DFT results

| formula | space group | system | theory | remark | result |
|---|---|---|---|---|---|
| CsNbO<sub>3</sub> (cesium niobate) | R3m, no. 160 | - | DFT-PBEsol | - | mean electron effective mass 1.67 m_e |
| La3Tl3S3Te2Se | Cm | - | DFT-PBEsol | doubtful | mean electron effective mass 0.89 m_e |
| LaTaO<sub>4</sub> (lanthanum tantalate) | Cmc2<sub>1</sub>, no. 36 | (010)-plane biaxial strain: -3.6%, cell clamped out of plane | HSE06+BSE | doubtful | binding energy of the lowest direct exciton 0.396 eV; refractive index at 589 nm with excitons 2.256 |
| indium gallium arsenide In<sub>2</sub>GaAs<sub>3</sub> | P3m1, no. 156 | - | DFT (r2SCAN) | doubtful: the gap is so narrow that the bands may be crossed or inverted | theoretical band gap 0.05 eV |